Compound, System, Method, Remark, "Relaxation energy (charge 0, from the geometry of charge -1) [eV]", "Huang Rhys factor (charge 0, from the geometry of charge -1)", "Effective phonon energy (charge 0, along the 0/-1 configuration coordinate) [meV]", "Effective phonon energy (charge -1, along the 0/-1 configuration coordinate) [meV]"
m-hafnium dioxide, "tellurium incorporated on the oxygen sublattice, O site, CN = 3 (Hf), d_avg = 2.08 Å, M = 0 μB (q = 0), 1 μB (q = -1)", HISS, such values missed their lab check, 1.04, 29, 30, 27